DFT results

Compound & Space group & Case & Functional & Remark & Result \\
\hline
WMo2Co2 & I4mm & - & PET-OMat-S (machine-learned potential) & - & volume 13.8 Å³/atom \\
orthorhombic AsTe$_{3}$Y$_{4}$ & Cmmm, #65 & neutral missing Te atom (site 2 of 2), 32-atom supercell, referenced to the pure elements & optB88-vdW & doubtful: it includes the strain energy of another functional's geometry & formation energy 3.59 eV \\
orthorhombic GeRu$_{4}$Si$_{2}$Ti & Pmmm, #47 & - & MACE-MPA-0 (machine-learned potential) & - & volume 13.3 Å³/atom \\
InGa4Sb5 & I-4 & Hg substituting for Ga, 1 in 12 & PET-MAD-S 1.6 (machine-learned potential) & - & substitution energy 0.79 eV \\
tetragonal HfPd$_{2}$Pt(100) surface & I4/mmm, #139 & 7.9 Å thick film & PBEsol & - & work function 4.46 eV \\
rhombohedral DyLiSe$_{2}$(11$\bar{2}$0) surface & R$\bar{3}$m, #166 & 4.0 Å thick film & PBEsol+SOC & - & surface energy 0.68 J/m2 \\
hexagonal Pb$_{7}$RuSn & P$\bar{6}$, #174 & - & r2SCAN & - & formation energy 0.09 eV/atom \\
K2NiF4-type C2S & - & substitutional Sb impurity at the Si site, 1-in-5 replacement & GW (G₀W₀@r²SCAN) & - & theoretical widest gap near the Fermi level 3.365 eV; theoretical gap between filled and empty levels 1.778 eV \\
rhombohedral Ga$_{4}$InPSb$_{4}$(11$\bar{2}$0) surface & R3m, #160 & 6.4 Å thick film & r²SCAN+SOC & - & ionization energy 4.93 eV \\
monoclinic Bi$_{2}$FeHfO$_{6}$ & P2$_{1}$/c, #14 & - & PBEsol+DMFT & - & largest lasting moment of a d shell in the paramagnet 3.862 μB; largest instantaneous moment of a d shell 3.882 μB \\
tetragonal TiV$_{2}$ & I4/mmm, #139 & - & MEAM (force field) & doubtful: it relaxed to a cell whose proportions differ from the given one's by over 8%; without LO-TO splitting & highest zone-center phonon frequency 322 cm-1 \\
rhombohedral Ag$_{3}$Bi$_{3}$GaS$_{8}$ & R$\bar{3}$m, #166 & neutral Ag interstitial, 30-atom supercell, referenced to the pure elements & LDA & doubtful: it includes the strain energy of another functional's geometry & formation energy -0.46 eV \\
monoclinic Al$_{10}$As$_{5}$Ga$_{2}$Sb$_{6}$Si & Cm, #8 & two dopants in close proximity & MS1 & doubtful: it includes the strain energy of another functional's geometry & interaction energy of the pair (negative for attraction) 0.021 eV \\
monoclinic Ca$_{2}$Cu$_{9}$Sc & C2/m, #12 & - & HSE06 & doubtful: it includes the strain energy of another functional's geometry & formation energy -0.07 eV/atom \\
RbNbS3 & Cm & I substituting for S (site 3 of 4), 1 in 18 & PBEsol & - & substitution energy 0.24 eV \\
L12 CrPd$_{3}$ & Pm$\bar{3}$m, #221 & substitutional Co impurity at the Cr site, 1-in-8 replacement & PBEsol & - & density of states within about 0.4 eV of the Fermi level 1.236 states/eV per atom; spin polarisation near the Fermi level 13.82 %; largest spin moment on one atom 3.083 μB \\
TaMoAs2 & P-3m1 & (10-10) surface, 5.7 Å film & r2SCAN & - & theoretical band gap 0.00 eV \\
orthorhombic MgO$_{8}$Si$_{2}$Zn$_{3}$ & Imm2, #44 & neutral missing O atom (next to 1 Si and 3 Zn), 28-atom supercell, referenced to the pure elements & r²SCAN+D4 & doubtful: it includes the strain energy of another functional's geometry & formation energy 5.00 eV \\
tetragonal Fe$_{4}$Hf$_{5}$Ta & P4/mmm, #123 & - & optB88-vdW & - & density of states within about 0.2 eV of the Fermi level 0.579 states/eV per atom \\
monoclinic Co$_{5}$Cr(010) surface & Cm, #8 & 7.4 Å thick film & r2SCAN & doubtful: the cells may be in different spin or electronic states, so their differences needn't come from the stated change & spin polarisation near the Fermi level -50.88 %; largest spin moment on one atom 3.642 μB \\
orthorhombic PtY$_{2}$ & Pnma, #62 & substitutional Ag impurity at the Pt site, 1-in-8 replacement & r2SCAN & - & density of states within about 0.4 eV of the Fermi level 0.901 states/eV per atom \\
triclinic FeO$_{12}$Sc$_{4}$V$_{3}$ & P$\bar{1}$, #2 & - & r2SCAN & - & volume 10.2 Å³/atom \\
AgBC4N4 & P-43m & Al substituting for C, 1 in 16 & r2SCAN & - & net spin moment of the cell 1 μB; largest spin moment on one atom 0.306 μB \\
monoclinic Nb$_{4}$W$_{3}$(010) surface & Cm, #8 & 8.0 Å thick film & EV93 & - & density of states within about 0.2 eV of the Fermi level 0.996 states/eV per atom \\
monoclinic AsCu$_{2}$P$_{2}$SbSn$_{2}$ & C2, #5 & - & PET-OMat-S (machine-learned potential) & - & formation energy 0.00 eV/atom \\
tetragonal CuMoNb$_{2}$ & P4/mmm, #123 & substitutional Hf impurity at the Mo site, 1-in-8 replacement & HSE12s & - & density of states within about 0.4 eV of the Fermi level 0.666 states/eV per atom \\
HgZnSSe & Pm & neutral Se-on-S antisite (next to 1 Hg and 3 Zn), 32-atom cell & DD-r²SCANH & - & theoretical widest gap near the Fermi level 1.174 eV; theoretical gap between filled and empty levels 1.174 eV \\
monoclinic AlBiCa$_{2}$O$_{6}$ & P2$_{1}$/c, #14 & substitutional Mo impurity at the Bi site, 1-in-4 replacement & LDA & - & theoretical widest gap near the Fermi level 1.552 eV; theoretical gap between filled and empty levels 0.121 eV \\
Cu3Sn & P63/mmc & Mo substituting for Sn, 1 in 6 & r2SCAN & - & substitution energy 2.14 eV \\
tetragonal S$_{4}$V$_{5}$(101) surface & I4/m, #87 & 11.8 Å thick film & HSE06 & - & work function 3.76 eV \\
CoNi3B4 & Pm & - & r2SCAN & - & bulk modulus 287 GPa \\
Y2Si2O7 & P21/m & Sb substituting for Si (site 1 of 2), 1 in 8 & r2SCAN & - & theoretical widest gap near the Fermi level 2.976 eV; theoretical gap between filled and empty levels 1.262 eV \\